DFT results

| formula | space group | system | method | remark | result | measured |
|---|---|---|---|---|---|---|
| Ruddlesden-Popper HfSr2O4 | I4/mmm | uniaxial strain ∥ [100]: +2% | DFT-PBE | - | volume 15.7 Å³/atom | - |
| Heusler Zn2CuAu | - | - | DFT-r2SCAN | - | DOS within ~0.2 eV of E_F 0.229 states/eV per atom; average Fermi velocity 14.29 10⁵ m/s; elastic stiffness coefficient c11 135.6 GPa; elastic stiffness coefficient c12 136.2 GPa; elastic stiffness coefficient c44 64.88 GPa | - |
| InGaAl2Sb4 | P3m1 | -2% biaxial strain in the (0001) plane | PET-MAD-S 1.6 (machine-learned potential) | - | E(ε) − E(0) 8.496 meV atom⁻¹; average in-plane stress (σ_xx + σ_yy)/2 (tensile > 0) -2.260 GPa | - |
| trigonal Al2AsSb | P3m1 | - | DFT-r2SCAN | - | θ_D^el 337.5 K | - |
| SrCaO2 | P4/mmm | - | DFT-HSE06 | - | computed band-gap energy 5.08 eV | - |
| tetragonal NbBiBa2O6 | P4/mmm | at 2.5 GPa | DFT-r2SCAN | - | volume 15.5 Å³/atom | - |
| hexagonal Ni5Ca | P6/mmm | at the lattice parameters of CaZn5 | DFT-PBE | - | average nearest-neighbor distance 2.711 Å; Ni-site bond distance averaged over the first neighbor shell 2.654 Å | - |
| rhombohedral Sc2CO | R-3m | - | LAK | doubtful: the gap is so narrow that the bands may be crossed or inverted | computed band-gap energy 0.12 eV | - |
| Cd8S4Se3Te | Pm | - | MACE-MPA-0+D3(BJ) (machine-learned potential) | - | volume 27.7 Å³/atom | - |
| rhombohedral Bi2Cu2AsNCl2 | R3m | at 1.5 GPa | rVV10 | - | DOS within ~0.2 eV of E_F 0.538 states/eV per atom | - |
| tetragonal Hf2GeSiO8 | I-4m2 | at the lattice parameters of Hf2SnSiO8 | DFT-PBE | - | harmonic average of the effective mass of holes over crystal directions 2.485 m_e | - |
| InGaPAs | R3m | - | MACE-MPA-0 (machine-learned potential) | - | volume 25.2 Å³/atom | - |
| α-CsCrCl3 | P63/mmc | no spin | DFT (LDA) | - | computed band-gap energy 0.00 eV | - |
| tetragonal WTaS8 | P422 | - | DFT (LDA) | - | DOS within ~0.2 eV of E_F 0.231 states/eV per atom | - |
| trigonal Ni2MgO3 | P-3m1 | -1% (0001) biaxial strain | PET-OMat-S (machine-learned potential) | - | volume 9.3 Å³/atom | - |
| La2ScYO6 | P4/mmm | - | MACE-MPA-0 (machine-learned potential) | - | frequency of the lowest Γ-point optical mode (negative values denote imaginary frequencies) -238.6 cm^-1 | - |
| Al | - | - | DFT-r2SCAN | - | elastic stiffness coefficient c44 49.36 GPa | C44 = 28.4 GPa (cubic, single crystal) |
| HfTi3Nb2N6 | P3m1 | at 4 GPa | DFT-PBEsol | - | volume change -1.274 % | - |
| trigonal ZrSiC2 | P3m1 | at the lattice parameters of TiSiC2 | DFT-r2SCAN | - | average nearest-neighbor distance 1.905 Å; average Zr-site bond length (4 nearest neighbors) 2.058 Å | - |
| hexagonal VYSe4 | P-6m2 | at the lattice parameters of BiVSe4 | PBE+D3(BJ) | - | spin polarization near E_F 4.94 %; largest atomic spin magnetic moment 0.997 Bohr magnetons | - |
| Pd3Co5Si8 | Cm | +3% uniaxial strain along [100] | DFT-PBE | - | a-axis length 12.29 Å; length of lattice vector b 6.427 Å; lattice parameter c 5.308 Å; density 6.644 g/cm³; average nearest-neighbor distance 2.314 Å; minimum first-shell distance around Si 2.252 Å | - |
| rutile MgF2 | P42/mnm | uniaxial [110] strain of +1.6%, laterally clamped | DFT-HSE06 | - | computed band-gap energy 9.05 eV | unstrained MgF2 (P42/mnm): optical gap = 11.8 eV (single crystal, approximate one-photon absorption edge) |
| cubic CeOSe | F-43m | at the lattice parameters of CeOS | AM05 | - | computed direct band gap 1.248 eV | - |
| Au5Sb | R32 | - | PET-OMAD-S (machine-learned potential) | - | frequency of the lowest Γ-point optical mode (negative values denote imaginary frequencies) -28.35 cm^-1 | - |
| triclinic SnRb4O4 | P-1 | uniaxial strain ∥ [100]: +1% | DFT-PBE | doubtful | harmonic average of the effective mass of holes over crystal directions 3.222 m_e | - |
| rhombohedral SiSn | R-3m | - | DFT-PBE | - | frequency of the lowest Γ-point optical mode (negative values denote imaginary frequencies) 54.12 cm^-1 | - |
| tetragonal Ga3Ta | I4/mmm | -1% (001) biaxial strain | PET-OMAD-S (machine-learned potential) | - | E(ε) − E(0) 3.147 meV atom⁻¹; average in-plane stress (σ_xx + σ_yy)/2 (tensile > 0) -3.264 GPa | - |
| rhombohedral Ru4Ge3Si | R3 | -1.5% (0001) biaxial strain | rev-vdW-DF2 | doubtful: the gap is so narrow that the bands may be crossed or inverted | computed direct band gap 0.235 eV | - |
| beta′-ZnAg | Pm-3m | -2.25% equibiaxial strain in (001), other strain components zero | DFT-r2SCAN | doubtful | E(ε) − E(0) 12.59 meV atom⁻¹ | - |
| rhombohedral In2Sc2YN5 | R3m | uniaxial strain ∥ [1-100]: +0.75% | DFT-PBE | - | a-axis length 3.334 Å; lattice parameter c 40.12 Å; density 6.200 g/cm³; average nearest-neighbor distance 2.318 Å; minimum first-shell distance around Y 2.372 Å; longest Y bond length in the first coordination shell 2.398 Å | - |
| tetragonal MoHfN2 | P4/mmm | - | RPBE | - | DOS within ~0.2 eV of E_F 0.653 states/eV per atom; average Fermi velocity 4.825 10⁵ m/s | - |
| rhombohedral Zr4SiO10 | R-3m | at the lattice parameters of Zr4TiO10 | DFT-PBEsol | - | average nearest-neighbor distance 2.085 Å; average Si-site bond length (8 nearest neighbors) 2.031 Å | - |